Simulation summary

[DFT-HSE06] hexagonal La2O3 (P-3m1), Y on La's site next to a vacancy of O, charge -1, spin 1/2, on the O site with 6 La at a mean 2.73 Å, about C1 symmetry, nucleus: La with 7 O at 2.31 to 2.76 Å, 3.96 Å from the atom with the most spin (remark: this charge is never the stable one; the defect's images may have set the spin's place): net spin within the atom's Voronoi cell = 0.005 electrons, d-orbital spin population in the atom's PAW sphere = 0.003 electrons, f-projected spin magnetization within the atom's PAW sphere = 0.002 electrons